Computed values

When ThMgLi2Te4 (#10) is calculated with DFT-HSE06, the electron effective mass is 0.47 electron masses. We ran DFT-HSE06 on CdTi3 (#194) and found that its density of states within about 0.2 eV of the Fermi level is 1.137 states/eV per atom. We ran DFT-PBEsol on InZr8 (#139) (lattice fixed to that of Ti8In) (remark: without LO-TO splitting) and found that its highest zone-center phonon is 256 cm⁻¹. When GaInAu2O4 (#51) is calculated with PET-OMat-S (machine-learned potential), the lowest optical phonon at the zone centre (negative if imaginary) is 40.09 cm⁻¹, the mean lattice thermal conductivity at 300 K is 9.504 W/(m K) and the mean lattice thermal conductivity at 300 K with a single isotope of each element is 9.520 W/(m K). When CuHg2AlTe4 (Cm) is calculated with DFT-PBEsol, the lowest optical phonon at the zone centre (negative if imaginary) is 18.50 cm⁻¹. We ran vdW-DF3-opt2 on NiCaGeSi2 (#107) and found that its density of states within about 0.2 eV of the Fermi level is 0.283 states/eV per atom. When Ga2AsBi (I-42d) is calculated with DFT-PBEsol, the lowest optical phonon at the zone centre (negative if imaginary) is 42.82 cm⁻¹, the mean lattice thermal conductivity at 300 K is 8.235 W/(m K), the lattice thermal conductivity across the c axis at 300 K is 8.494 W/(m K), the lattice thermal conductivity along the c axis at 300 K is 7.718 W/(m K) and the mean lattice thermal conductivity at 300 K with a single isotope of each element is 8.263 W/(m K). We ran MACE-MPA-0 (machine-learned potential) on Ti2YN3 (#164) and found that its elastic constant C44 is 157.4 GPa, its Poisson's ratio (Hill average) is 0.245, its longitudinal speed of sound in a polycrystal is 8.695 km/s, its transverse speed of sound in a polycrystal is 5.056 km/s and its elastic Debye temperature is 750.5 K. We ran DFT-HSE06 on SnInCuTe3Se (#1) and found that its formation energy is -0.36 eV per atom. When Ga2CuPd (#225) is calculated with GAM, the lowest optical phonon at the zone centre (negative if imaginary) is 139.7 cm⁻¹. We ran DFT (LDA) on CaCs2ICl3 (#71) (remark: doubtful: it includes the strain energy of another functional's geometry) and found that its formation energy is -2.19 eV per atom. When MgTiNi2 (Fm-3m) is calculated with EAM (force field), the longitudinal speed of sound in a polycrystal is 5.887 km/s, the transverse speed of sound in a polycrystal is 2.550 km/s and the elastic Debye temperature is 343.1 K.